{"formula": "MgYCuAsP", "sg": "P3m1, No. 156", "case": "1/1 SL", "xc": "PET-OMAD-S (machine-learned potential)", "E_f [eV per atom]": -0.88}
{"formula": "Mo3W3Si2", "sg": "R-3, No. 148", "case": "2/2 SL", "xc": "r2SCAN+D3(BJ)-ATM+SOC", "E_f [eV per atom]": -0.20}
{"formula": "V2RuPt", "sg": "Pmmm", "case": "2 + 2 superlattice", "xc": "r2SCAN", "E_f [eV per atom]": -0.38}
{"formula": "IrO2", "sg": "Pa-3", "lab value": "IrO2 (P42/mnm): formation enthalpy = -241.5 kJ/mol (298 K)", "xc": "revTPSS", "remark": "doubtful: it includes the strain energy of another functional's geometry", "E_f [eV per atom]": -0.63}
{"formula": "TiW", "sg": "Pm-3m, No. 221", "xc": "HSE06", "remark": "doubtful: it includes the strain energy of another functional's geometry", "E_f [eV per atom]": 0.20}
{"formula": "Na2Sr2ZnHgBi2", "sg": "P-4m2", "case": "3 + 3 superlattice", "xc": "PET-MAD-S 1.6 (machine-learned potential)", "E_f [eV per atom]": -0.58}
{"formula": "Ga2B2P3Sb", "sg": "P3m1, No. 156", "xc": "MACE-MPA-0 (machine-learned potential)", "E_f [eV per atom]": -0.02}
{"formula": "CrFeSiGe", "sg": "P4/nmm, No. 129", "case": "1/1 SL", "xc": "PBEsol", "E_f [eV per atom]": -0.12}